Simulation summary

GGA-PBEsol run on MgSc₂Mn (space group P4/mmm), (1 1 0) facet, 8.9 Å slab finished: work function φ = 3.5 eV
r2SCAN meta-GGA run on Hf₂Cr₃Si (space group P6₃/mmc), Ge_Si, x_Ge = 25% finished: DOS within ~0.4 eV of E_F = 0.875 states/eV per atom
GGA-PBEsol run on Y₂TaNbSi₂ (space group P4̄m2), Taᵢ×, 24-atom host supercell finished: DOS within ~0.4 eV of E_F = 0.647 states/eV per atom
HSEsol run on Pd₃Te, (110)-cut slab, ca. 14 Å thick finished: calculated band-gap energy = 0.0 eV
HSE06 hybrid DFT run on CdHg2SeTe2 (space group C2) finished: harmonic average of the effective mass of holes over crystal directions = 1.235 mₑ
r2SCAN meta-GGA run on V₅Ru₂Fe (space group I4/mmm), (1 0 0) facet, 6.2 Å slab finished: average nearest-neighbor distance = 2.480 angstrom, film thickness (nucleus to nucleus) = 4.181 angstrom, minimum interatomic distance = 2.348 angstrom
GGA-PBEsol run on MnCu2Al Heusler alloy (space group Fm-3m), (110) surface, 8.3 Å film finished: E_surf = 1.8 J/m²
BLYP run on La₁₃Zn₂ (space group P1̄), Au_Zn, substituted fraction x = 1/4 finished: DOS within ~0.4 eV of E_F = 1.467 states/eV per atom
WC run on Ta3Sn (space group Pm-3n) finished: DOS within ~0.4 eV of E_F = 1.034 states/eV per atom
MS1 run on Ti₂Sn₃Se₁₀ (space group C2/m) finished: DOS within ~0.4 eV of E_F = 0.339 states/eV per atom
r2SCAN meta-GGA run on FeCo4Ni (space group P3m1), (11-20) surface, 3.7 Å film finished: work function φ = 4.2 eV
GGA-PBEsol run on Ti2TaMoCo8 (space group Pmm2) finished: DOS within ~0.4 eV of E_F = 1.491 states/eV per atom, spin polarization around the Fermi energy = -9.33 %, maximum site-projected spin moment = 0.383 μB
GGA-PBEsol run on SrRuOsO6 (space group P312) (remark: doubtful) finished: bulk modulus B = 100 GPa
r2SCAN+D3(BJ) run on PdSe₆Br₂ (space group P1̄), V_Br×, 27-atom host supercell finished: net spin magnetization integrated over the cell = 1 μB, maximum site-projected spin moment = 0.482 μB
HSE06 hybrid DFT run on Sn3CuAg2 (space group R-3c) finished: calculated band-gap energy = 0.0 eV
SevenNet-l3i5 (machine-learned potential) run on V2Fe3NiZn6 (space group I4mm) finished: V/N = 13 Å³/atom